- Na2ZrGe2O7 (P-1), F_O (site 4 of 7), 1 in every 14 substituted: evGW0@r2SCAN (remark: doubtful) calculated widest gap in the density of states around EF 3.092 eV
- SnIrPtO6 (Cm): r2SCAN+rVV10 magnetization M 0.11 μ_B/atom
- fergusonite LuNbO4, (110) slab, 14.0 Å thick film: r2SCAN electron affinity (EA) 1.89 eV
- Li2SnI4 (P-1), Bi_Sn, 1 in every 5 substituted: HSE06 (remark: doubtful: the cells may differ in a second way, such as a distortion that only some of them made, so their differences needn't come from the stated change) calculated widest gap in the density of states around EF 1.586 eV, calculated ε(lowest unoccupied) − ε(highest occupied) 1.586 eV
- TaRuCo2 (I4/mmm), (100) slab, 9.2 Å thick film: PBEsol average nearest-neighbor distance 2.518 Å, extent of the slab's atomic coordinates along the surface normal 7.350 Å, shortest interatomic distance 2.477 Å
- SnPt3S2Se6 (Pm): r2SCAN+D3(BJ) cell volume per atom 22.3 A^3/atom
- Ta2AlC MAX phase (P6_3/mmc), Cd_Al, 1 in every 8 substituted: LDA (remark: doubtful: it includes the strain energy of another functional's geometry) substitution energy E_sub 0.91 eV
- PbSn4SeTe4 (I4/mmm): HSE06 calculated energy band gap 0.15 eV
- ordered In0.5Ga1.5NSb (R3m), (11-20) slab, 5.7 Å thick film: PBEsol electron affinity (EA) 4.46 eV
- TiWB2 (Amm2), (110) slab, 6.6 Å thick film: MS-B86bl (remark: doubtful: it includes the strain energy of another functional's geometry) surface energy per unit area 3.25 J/m2
- Au7Ag5 (C2/m), Pb substituting for Ag (next to 5 Ag and 7 Au), 1 in 15: MACE-MPA-0 (machine-learned potential) substitution energy E_sub 0.43 eV
- SnSi2Ge3 (C2/m), (100) surface, 17.2 Å film, hydrogen-capped: LAK (remark: doubtful: it includes the strain energy of another functional's geometry) surface energy referenced to the bulk and molecular H2 0.401 J/m2
- ZrRuAu2 (P4/mmm), neutral Zr_Ru, 32-atom supercell, referenced to the pure elements: PBEsol energy of formation 0.74 eV
- Ba5V5O14 (P-3m1), F_O (2-fold site), 1 in every 14 substituted: r2SCAN substitution energy E_sub -0.05 eV
- Sr8Bi4OF2 (I4/mmm), Sn substituting for Bi (14-fold site), 1 in 8: r2SCAN+D3(BJ) (remark: doubtful: the moment doesn't fit the electron count, so bands are partly filled on this k-mesh) net spin magnetization integrated over the cell 0.546 μB, largest on-site spin moment 0.171 μB
- Cu2HgGeSSe3 (Cm): r2SCAN unit-cell parameter a 8.080 Å, unit cell dimension b 8.110 Å, unit cell dimension c 6.763 Å